Simulation summary

Task: estimate the SevenNet-0 (machine-learned potential) result for ordered In₀.₆₂₅Al₀.₃₇₅P (R3m) (ordered, space group R3m, 38% unlike pairs).
Answer: total energy minus that of the R3m configuration in which 25% of pairs are unlike -1.492 meV/atom